Calculated properties

Compound  System  Theory  Remark  C_Q (e²qQ/h) of ¹⁷O [MHz]
amorphous InGaZnO$_4$ with a low mass density of 5.24 g cm⁻³  O atom (bonded to 2 In, 1 Ga and 1 Zn at 1.82 to 2.27 Å), defect-free, quenched sample 7  HSE06 on r2SCAN geometries  such values missed their lab check; a learned potential made the glass  -4.20